Calculations on interstitial F at the Σ11 (113)[1-10] symmetric tilt grain boundary in L12 Al3Sc (area per solute atom of 1.11 nm²) with r²SCAN (remark: not checked against measurements) yield a Rice-Wang change in work of separation per solute atom, solute at its most stable site on either fracture surface (negative if embrittling) of -1.58 eV, a Δ(2γ_int), solute at its most stable site on either fracture surface of -0.23 J/m² and a surface binding energy of the solute with respect to an interstitial site in bulk Al₃Sc, most stable site on either fracture surface, negative for binding of -2.92 eV.
Calculations on an unsupported (100) nanosheet comprising 6 cationic layers of antipolar Pbca-Hf₀.₅Zr₀.₅O₂ (orientation referred to a 10.0 Å × 5.2 Å × 5.1 Å cell, cation planes alternately Hf and Zr, 2 surface O per 27 Å² on each face replaced with 2 F apiece) with r2SCAN+rVV10 (remark: not checked against measurements) yield a bond length averaged over cation layer 1 as counted from each of the two surfaces of 2.105 Å, a bond length averaged over cation layer 2 as counted from each of the two surfaces of 2.138 Å and a bond length averaged over cation layer 3 as counted from each of the two surfaces of 2.139 Å.
With ωB97X-D3(BJ), we obtain for gaseous ZnEt(OH)⁻ (doublet, anion of: ethyl(hydroxo)zinc) (remark: the ion is at best metastable) a zero-point vibrational energy (ZPVE) of 2.070 eV.
Calculations on AlMe3 adsorbed on bare Si(111), with adatoms and rest atoms (2×2) (undissociated, 0.65 molecules/nm²) with ωB97M-V//r2SCAN+rVV10 (remark: the same calculation in r2SCAN+rVV10 missed its lab check; at best metastable, as a reacted form is lower in r2SCAN+rVV10) yield an adsorption energy with respect to half a free trimethylaluminium dimer of -0.68 eV.
Calculations on an interstitial B atom in WC-type tantalum nitride (minimum-energy geometry along the jump path) with r²SCAN (remark: a rival form or path lies close; not checked against measurements) yield a minimum principal component of the elastic dipole tensor (positive = expansive) of 15.8 eV, a second-largest principal component of the elastic dipole tensor (positive if the defect expands the lattice) of 16.6 eV and a largest principal value of the elastic dipole tensor (positive for lattice expansion) of 37.5 eV.
Calculations on cleavage on the (111) plane of ruthenium (Fm3̄m, No. 225) (cut across the 2.19 Å interlayer gap) with r²SCAN yield a rigid decohesion energy at an opening of 1.05 Å of 3.246 J/m², a rigid decohesion energy at an opening of 1.4 Å of 4.041 J/m², a rigid decohesion energy at an opening of 1.9 Å of 4.720 J/m², a rigid decohesion energy at an opening of 2.6 Å of 5.132 J/m², a rigid decohesion energy at an opening of 3.6 Å of 5.306 J/m² and a decohesion energy for complete rigid separation of 5.354 J/m².
Calculations on the bcc Mo Σ11 (113)[11̄0] symmetric tilt grain boundary containing Re (area per solute atom of 0.99 nm²) with RPBE (remark: only its sign in r2SCAN was checked against measurements) yield a Rice-Wang change in work of separation per solute atom, solute at its most stable site on either fracture surface (negative if embrittling) of 0.33 eV.
With DD-r2SCAN, we obtain for the complex formed by a F substitutional on O and a Hf vacancy defect in monoclinic hafnia (most stable geometry for each charge state) (remark: not checked against measurements) a lowest principal value of the defect elastic dipole, q = -3, Fermi energy at the valence-band maximum (expansion positive) of 4.1 eV, an elastic dipole tensor, middle principal component, q = -3, EF at VBM, positive if the defect expands the lattice of 6.6 eV and a largest eigenvalue of the defect force-dipole tensor at charge -3, with the Fermi level at the valence band edge (positive when the defect expands the lattice) of 18.8 eV.
Calculations on the reaction Al(CH3CH(CH2)CH3)2(CH2CHCH2)* → Al(CH3CH(CH2)CH3)2* + CH2CHCH2* on Al/Co-terminated CoAl(110) with harmonic transition-state theory on optB88-vdW//rev-vdW-DF2 (remark: the same calculation in rev-vdW-DF2 missed its lab check on barriers; a bond is so stretched that an adsorbate may be little more than its pieces; the program warned about an electronic state; no saddle, as the path falls straight to the products) yield a base-10 logarithm of the forward reaction rate constant in s⁻¹ at 200 °C of 12.4, a base-10 logarithm of the forward reaction rate constant in s⁻¹ at 300 °C of 12.5 and a base-10 logarithm of the forward reaction rate constant in s⁻¹ at 400 °C of 12.6.
Calculations on interstitial Cl in amorphous In-Ga-Zn oxide (In:Ga:Zn = 4:1:1) (at a site where it rests at charge -1 as a chloride ion, with Cl bonded to Zn at 2.53 Å, In at 2.68 Å, In at 2.71 Å, In at 2.93 Å, Fermi level at the conduction band minimum, against ½Cl2) with DD-PBE0 (remark: a learned potential made the glass; not checked against measurements; one site in one model) yield a defect formation energy E^f[X^q] for q = -1 of -1.20 eV.
Calculations on the gas-phase adduct of NbBr₅ with CH₃OH preceding protonolysis to Nb(CH₃O)Br₄ and HBr (multiplicity = 1) with ωB97X-D3(BJ) yield a H-Br bond distance (bond that forms during the reaction) of 2.62 Å and a Mayer bond index of the H-Br bond that the reaction creates of 0.00.
With ωB97M-V//ωB97X-D3(BJ), we obtain for gaseous IrHF3 (name: trifluorohydridoiridium) an anion relaxation energy (E_relaxed − E_neutral geometry) of -1.25 eV.
Calculations on gaseous CH2=C=CH2 (name: allene) with r2SCAN-D4//ωB97X-D3(BJ) (remark: this method's mean absolute error is over its lab check's limit) yield an IP_vert of 9.97 eV.
Calculations on a Se substitutional on Si in zincblende GeSi (ordered alloy, ground-state structure in each charge state) with HSE06 (remark: not checked against measurements) yield a triply degenerate eigenvalue of the elastic dipole tensor (q = 0, > 0 for dilatation of the crystal) of 4.8 eV.
With r²SCAN, we obtain for L1₁-ordered CuPt (remark: not checked against measurements) an AFS (sum of spin-up and spin-down) of 37.0 Å⁻², a Fermi velocity averaged over the Fermi surface of 8.68 ×10⁵ m/s and a N(EF) of 0.371 states/(eV atom).
With PBE0-D3(BJ), we obtain for the gas-phase reaction TeCl(SMe) → TeCl + SMe a reactant Te-S distance to the leaving group of 2.326 Å, a sum of Wiberg-Mayer bond orders to the leaving ligand of 1.10, a relaxed force constant (1/compliance constant) of the scissile bond of 225 N/m, a q_Bader(leaving ligand) in the reactant of -0.21 e and a De (frozen fragment geometries) of 256 kJ mol⁻¹.
With transition-state theory on ωB97M-V//r2SCAN+rVV10, we obtain for the reaction Ru(chd)(CO)3 → Ru(chd)(CO)2* + CO (Ru(chd)(CO)3 = tricarbonyl(1,3-cyclohexadiene)ruthenium) on amorphous Al2O3 with 7.2 OH per nm² (1.11 nm² cell, gas at 10 Pa) (remark: r2SCAN+rVV10 missed its lab check on sticking probabilities; one patch of a glass that a learned potential made; other bonds change too; the slab has a lower form) an Arrhenius activation energy of the reaction from the adsorbed state at 250 °C of 1.55 eV, a log k (base 10, k in s⁻¹) for the surface reaction from the adsorbed state at 250 °C of -1.5, a log10 of the rate constant of the reverse reaction in s⁻¹ at 250 °C of 4.0 and a log10 of the reactive sticking probability at 250 °C of -11.6.
Calculations on a Zn atom (bonded to 4 O at 1.90 to 2.04 Å) (the higher in coupling of 2 such) in amorphous 1:1:4 indium-gallium-zinc oxide (defect-free, melt-quenched sample 1) with r2SCAN with semicore states (remark: such values missed their lab check; a learned potential made the glass) yield a ⁶⁷Zn quadrupolar coupling constant C_Q of 19.3 MHz.
With r2SCAN+rVV10//rev-vdW-DF2, we obtain for the reaction IrCp(CO)2(g) + 1/6 (CH3)3CNH2(g) → Ir(s) + CpH(g) + 1/6 CH3CCH(g) + 1/6 HCN(g) + 2 CO(g) (remark: this method missed its lab check, putting depositions too far uphill) a reaction energy without zero-point or thermal corrections of 2.28 eV, a reaction free energy at 200 °C with each gas at 1 bar of 0.57 eV, a reaction free energy at 300 °C with each gas at 1 bar of 0.25 eV and a reaction free energy at 400 °C with each gas at 1 bar of -0.06 eV.
With optB88-vdW//rev-vdW-DF2, we obtain for H₂(ads) + Br(ads) → HBr(ads) + H(ads) on Si-terminated Mo₃Si(110) (remark: the same calculation in rev-vdW-DF2 missed its lab check; the top lies below the separated reactants or products) an ETS − EIS, with the reactants adsorbed separately as the initial state of 1.14 eV.
Calculations on an In atom (bonded to 4 O; to 5 O without the defect; 1.73 Å from the defect) at an O vacancy holding one H (charge -1; as H on metal; the missing O was bonded to 1 In and 2 Zn; nearest metals In at 1.7 Å, Zn at 1.8 Å, Zn at 1.9 Å, Zn at 2.5 Å and Zn at 3.2 Å) in InGaZnO₄ in a low-density amorphous state at 5.24 g/cm³ with r²SCAN (remark: such values missed their lab check, which had only other elements; a learned potential made the glass; metals trap two of the electrons, and in HSE06 such forms are almost never as stable as charge +1) yield a QCC C_Q for In-115 of 335 MHz and a ηQ of 0.20.
With LAK + Landauer transport, we obtain for the asymmetric 71° grain boundary (1 0 1)/(-4 3 -5) in D022 Al3Ti (remark: the same calculation in r2SCAN missed its lab check on pure metals' clean boundaries) an area-normalized resistance of 2.70 fΩ m², a ⟨R⟩ for electrons impinging from the (1 0 1) grain of 59.9 %, a ⟨R⟩ for electrons impinging from the (4̄ 3 5̄) grain of 57.7 % and a Landauer G/A of 0.2176 ×10¹⁵ S/m².
Calculations on an Al substitutional on Ga in gallium antimonide (uncharged defects at 1E20/cm3, 300 K, relaxation-time approx.) with PBEsol (partly with r2SCAN force constants) + T-matrix and Boltzmann transport (remark: the same calculation in r2SCAN missed its lab check; the host's gap nearly or wholly closes in this functional) yield a vibrational frequency below which modes carry 50% of the phonon heat flux of 1.1 THz and a phonon MFP at 50% thermal conductivity accumulation of 430 nm.
With r2SCAN+rVV10, we obtain for the reaction Si-F + HF → Si-F + HF of one molecule with one Si-F bond in amorphous fluorinated silicon oxide (SiOF) with 7 at.% fluorine (simulation cell Si₃₆F₈O₆₈) (at one 1.58 Å bond picked as typical, with the attacked Si bonded to F at 1.58, O at 1.60, O at 1.61 and O at 1.61 Å, and the leaving F to 1 Si, in the product) (remark: the glass is a bond-switching model) an internuclear distance r between the attacked silicon and the fluorine of the attacking molecule of 1.58 Å.